[DFT-PBE] monoclinic HfZrTiMoSi8 [P2]: volume = 15.1 Å³/atom
[DFT (LDA)] willemite-II trisilicon tetranitride, neutral vacant N site (Va_{N}), supercell of 28 atoms: calculated widest gap near the Fermi level = 1.864 eV, calculated gap between filled and empty levels = 0.000 eV; vs experiment: undoped Si3N4 (amorphous): band gap 5.0 eV (approximate value)